Calculated properties

compound, symmetry, case, functional, result
Ba₃Sc₂S₆, "R3̄c, rhombohedral", -, r²SCAN, volume 25.9 Å^3/atom
Ba₃C₄N₂, "P2₁/c, monoclinic", temperature: 300, "Boltzmann equation in PET-MAD, on a structure that the potential relaxed and DFT didn't", "proportion of lattice thermal conductivity due to interband phonon tunnelling at 300 K (Boltzmann transport, machine-learned interatomic potential) 11.10 %; MLIP-BTE ratio of four-phonon to total scattering for heat-conducting modes at T = 300 K 18.6 %; phonon mean free path at which the normalized cumulative κL reaches 0.5 (BTE with an MLFF, T = 300 K) 21.5 nm; lattice contribution to the a-axis thermal conductivity at 300 K (MLFF + BTE) 2.03 W m-1 K-1; κph,b (300 K, MLIP + BTE) 1.76 W m-1 K-1; c-axis lattice thermal conductivity at 300 K from the Boltzmann transport equation with a machine-learned potential 2.10 W m-1 K-1"